Simulation summary

Task: estimate the ωB97M-V/SMD//B3LYP-D4 with no outer waters result for aqueous [Mg(NO3)(H2O)5]⁺ (octahedral, singlet, ligand bound by 1 O; ligand, in any protonation state: nitrate).
Answer: IAO-derived charge on the magnesium atom 1.66 e, total IAO charge on coordinated NO3 -0.88 e, mean IAO charge of the aqua ligands 0.04 e and IAO charge on the most positive H 0.437 e

Q: What does DFT-HSE06 give for a vacancy of Zr in monoclinic ZrO2 (space group P21/c) (net spin 1 μB at charge -1 and 0 μB at charge -2, in a metastable form at charge -1) (remark: one charge is never the lowest (negative U); the host also self-traps holes; such energies were too low in their lab check)?
A: The vertical PL energy, valence band hole captured by the defect at q = -2 is 0.54 eV and the vertical optical transition energy for hole ionization at q = -1 is 3.67 eV.

Q: What does rev-vdW-DF2 give for the reaction Al(Me-amd)Cl* → Al(Me-amd)* + Cl* on Al-terminated θ-CuAl2(001) (Me-amd: N,N'-dimethylacetamidinate)?
A: The breaking Al-Cl bond distance at the TS is 3.81 Å, the absolute value of the transition-state imaginary frequency, frozen slab is 66 cm⁻¹, the net Bader charge of the adsorbate at the transition state is -2.18 e and the E_ZPE(TS) − E_ZPE(IS) is -0.04 eV.

Task: estimate the r²SCAN+rVV10 result for adsorbed SiHCl3 on the Si0.5Ge0.5(100)-2×1 surface with singly Cl-terminated dimers (one Cl per dimer atom) (coverage 0.82 per nm², intact) (remark: one random arrangement of the alloy).
Answer: min. nonbonded d(Si···Cl), Si in adsorbate, Cl in surface 3.68 Å, largest-magnitude change in Si-Cl bond length on adsorption (signed) 0.003 Å and largest-magnitude change in Si-H bond length on adsorption (signed) -0.003 Å

Q: What does DFT-r2SCAN give for an O atom (bonded to 1 In, 1 Ga and 1 Zn at 1.79 to 2.10 Å) in melt-quenched amorphous InGaZnO4 (quench rate 3 K/ps) (defect-free, quenched sample 3) (remark: such values missed their lab check; a learned potential made the glass)?
A: The ¹⁷O quadrupolar coupling constant C_Q is 4.69 MHz and the EFG asymmetry parameter η is 0.47.

Task: estimate the r²SCAN ΔSCF result for a pair made of a substitutional F impurity at the O site and F at an interstitial site (F_{O}–F_{i}) in quartz (silicon(IV) oxide) (space group P3_221) (charge 0, atom: F with 1 Si at 1.59 Å, part of the defect, the higher in binding energy of 2 such) (remark: such values missed their lab check, which had only other elements).
Answer: F 1s BE shift referenced to the fluorine-on-oxygen defect with charge +1 -3.75 eV, initial-state F 1s binding-energy shift with respect to the F_O defect with charge +1 -3.90 eV and final-state relaxation contribution to the F 1s BE shift (reference: F on the O sublattice at charge +1) 0.15 eV

Task: estimate the r²SCAN+rVV10//rev-vdW-DF2 result for SiH(CH3)3 adsorbed on the Ru (0001) facet (remark: the same calculation in rev-vdW-DF2 missed its lab check).
Answer: adsorption energy ΔE_ads (exothermic negative) -0.57 eV and formation energy relative to CH4(g), SiH4(g) and H2(g) 0.16 eV

Q: What does DFT-PBEsol give for the Rh self-interstitial (Rh_{i}) in orthorhombic rhodium monosilicide (RhSi) (space group Pnma) (remark: not checked against measurements)?
A: The effective energy of formation of the defect at 300 °C, stoichiometric crystal is 3.10 eV.

Task: estimate the scalar-relativistic r²SCAN result for an isolated neutral K–Pd atom pair (lowest electronic state found, positive if the Pd end is positive).
Answer: dipole moment μ at an interatomic distance of 0.25 Å 0.19 D, dipole moment μ at an interatomic distance of 0.3 Å 0.01 D, dipole moment μ at an interatomic distance of 0.35 Å -1.45 D, dipole moment μ at an interatomic distance of 0.4 Å -3.59 D, dipole moment μ at an interatomic distance of 0.45 Å -4.24 D and dipole moment μ at an interatomic distance of 0.5 Å -3.19 D

Task: estimate the ωB97M-V/SMD//B3LYP-D4 result for aqueous-phase scission of the germanium–oxygen bond in Ge(OH)2F-OGe(OH)3 (a molecular model for GeO2) by HCl (3 further explicit waters, etchant at 1 mol/L, its parts already together, associative path) (remark: this method missed its lab check).
Answer: gas-phase electronic term ΔE‡_gas of the Gibbs energy of activation at 25 °C -140.9 kJ/mol, continuum solvation contribution to the Gibbs energy of activation at 25 °C 94.8 kJ/mol, ZPE correction to the activation free energy at 25 °C 13.9 kJ/mol, thermal enthalpy correction to ΔG‡ (excluding ZPE) at 25 °C -1.2 kJ/mol and -TΔS term in the Gibbs free energy barrier at 25 °C 59.0 kJ/mol

Q: What does r²SCAN+rVV10 give for the etch step CCl4(g) → CCl3 (on 3 Cu) + Cl (on 3 Cu), where the CCl3 is held only through its Cl, with no bond from its C to the surface (CCl4 breaking its C-Cl bond) on pristine Cu(111) surface (0.88 nm² cell)?
A: The atomic charge of the reacting Cu atom at the transition state from Bader analysis is 0.11 e, the atomic charge of the reacting C atom at the transition state from Bader analysis is 0.45 e and the atomic charge of the reacting Cl atom at the transition state from Bader analysis is -0.31 e.

Q: What does HSE06 on r²SCAN+rVV10 geometries give for HfO2:(Y,F) in the polar Pca2₁ phase, 3.12% cation-site Y and 1.56% anion-site F (stress-free, one quasi-random Hf31YO63F cell, uniform polarization reversal through the tetragonal structure)?
A: The theoretical VBM–CBM gap (at the transition state) is 6.38 eV.